First-principles data

According to r²SCAN, BiIn₁₁Ge₁₂O₄₂ [P-3m1] has a shallow-donor binding energy in the hydrogenic effective-mass approximation of 9.56 meV, a donor Bohr radius of 33.6 Å and a static relative permittivity εr screening a point charge of 22.4. According to VASP (HSE06, coarse mesh), Ga₃InSb₄ subjected to a strain of −2% has a radiative recombination rate constant B of 1.08 10⁻¹⁰ cm³/s, a log10 of the direct hole Auger coefficient Cp of -27.16 cm⁶/s and a height of the lowest side valley (X or L) of 0.239 eV. At the DFT code (PBEsol) level, HfO2: monoclinic HfO2 with 1 O and 3 H added, in charge state −1, structure e0487e shows an energy relative to the starting structure of -2.33 eV. At the GGA-PBE level, BaAg₂Sn₂ [I4/mmm] shows a formation enthalpy of -0.41 eV per atom. According to HSE06+D3, TlSn₂O₂Br [Cmcm] has a calculated Eg (direct) of 2.70 eV, a density ρ of 6.08 g/cc and a ΔE vs. competing phases of 141 meV/atom. At the VASP (PBE) level, C in Al9Ga27N36 shows an Et − Ev of 0.5539 eV, a log10(cp) of -5.39 cm³/s, a temperature of the DLTS peak of 238 K and a radiative capture coefficient for electrons of 1.22 10⁻¹³ cm³/s. At the r²SCAN level, the (001) surface of Nd2Ni3IrP4 [P-4m2] (remark: on the Nd side of (001), nearest to Nd) shows a CH₄ dissociated-state energy with the fragments next to each other (r2SCAN meta-GGA) of -0.03 eV. At the DFT code (PBEsol) level, Al2O3: α-Al2O3 with 1 C, 1 N and 1 O added, and 2 Al removed, in charge state −1, structure 1cff74 shows an energy relative to the starting structure of -0.01 eV. According to r²SCAN, ZrAu3 [Pmmn] has a net spin moment of 0.00 μB/atom. According to r²SCAN, LaRhCuSn2 [P4/nmm] has an average volume per atom of 21.8 Å³ per atom. At the r²SCAN level, low-temperature monoclinic BiPO₄ shows a formation enthalpy of -2.09 eV per atom. In experiments on it, the formation enthalpy is -1173 kJ/mol (monoclinic). According to HSE, Sr₃SnSe₄ [I4₁32] has a calculated band gap Eg of 2.66 eV. At the GGA-PBE level, Li₂WO₄ [Fd-3m] shows a formation enthalpy of -2.25 eV per atom. Measurements on Li2WO4 (R-3) find a formation enthalpy of -1603 kJ/mol. According to r²SCAN+rVV10, KN₃ [Pa-3] has a formation enthalpy of -0.20 eV per atom. In the lab, KN3 (I4/mcm) shows a formation enthalpy of -0.33 kcal/mol. According to r²SCAN, TiRh₂Cu [P4/mmm] has a net spin moment of 0.00 μB/atom. According to GGA-PBE, the ThAl₂ (10-11) surface [P6/mmm] has a surface formation energy of 1.26 J m-2. At the HSE (25% exact exchange in Si, 33% in Ge) defect energies with mass action level, Ga-doped Ge (10^20.41 cm⁻³) grown at 550 °C (remark: an upper limit) shows a log10(compensating charge concentration [cm^-3]) of 12. According to r²SCAN, AlB2-type VB2 [P6/mmm] has an area-averaged γ of the equilibrium crystal shape (ECS) of 2.15 J m-2, a flatness of the crystal's equilibrium form of 1.11, an elongation of the equilibrium crystal shape of 1, a sphericity of the equilibrium crystal shape of 0.88 and a formation energy E_f of 5 nm NPs of -0.632 eV per atom. According to r²SCAN, YInO2 [R-3m] has a formation enthalpy of -2.49 eV per atom. At the DFT code (PBE) level, Cu3Rh/Rh/Ir(111) at +1% strain, 250 °C shows a d-band center of -2.07 eV, a lowest energy of exchange with the subsurface layer of 0.36 eV, an adsorption energy (ΔE_ads) for CO of -2.17 eV, a frequency of the M–CO stretching mode for atop-bound CO of 494 1/cm and a stretching frequency ν(C–O) for top-site CO of 2010 1/cm. At the HSE (33% exact exchange) defect energies in mass action level, GaP with 20% GaAs, doped with 10^19.3 cm⁻³ Zn, grown at 1000 °C with anion share 0.48 shows a log10 of the p-type carrier density in 1/cm³ of 19.29 and a dopant supersaturation of -0.171 eV. At the RPBE level, Rh(111) covered with a layer of Rh₃Pt shows a d-band center of -1.78 eV, a lowest energy of exchange with the subsurface layer of 0.49 eV and a residual of OH from the linear scaling relationship (LSR) of 0.06 eV. At the r²SCAN+rVV10 level, LuSeF [Pmmn] shows an average volume per atom of 22.5 Å³ per atom. At the r²SCAN level, NaLuO2 [C2/m] shows a net spin moment of 0.00 μB/atom. According to r²SCAN+rVV10, Zr₈P₉Se₇ [P4mm] has an average volume per atom of 18.1 Å³ per atom. At the HSE06+D3 level, Tl₃TaTe₂Se₂ [Fmm2] shows an average volume per atom of 32.7 Å³ per atom. At the Quantum ESPRESSO (PBE, charged gate) level, H|Si2|H at −0.7% strain with 15×10¹² electrons per cm² shows a Stark-induced change in the band gap of -6 meV, a Vg of 2.29 V and a capacitive effective thickness of 1.65 nm. According to r²SCAN+rVV10, TlLuS₂ [R-3m] has a formation enthalpy of -1.69 eV per atom. According to r²SCAN, ZrCoAs [Pnma] (remark: the magnetic order is undecided) has a largest atomic magnetic moment of 0.39 μB, a magnetisation μ0M of 0.00 T, an absolute spin polarisation at the Fermi level of 0.0 % and a FM stabilisation energy against the most favourable competing order of -2 meV per magnetic atom. At the HSE level, Li4TiS4 [I-42m] shows a calculated band gap Eg of 3.45 eV. According to HSE (32% exact exchange), Sn-doped Al₃₂Ga₁₆N₄₈ under −1% strain has a ΔE vs. unstrained binaries of 25 meV per cation. According to r²SCAN, LaSi₂P₂N₇ [Pmn2₁] has a density ρ of 4.26 g/cc, a ΔE vs. competing phases of -10 meV/atom and a cohesive energy of 5.65 eV per atom.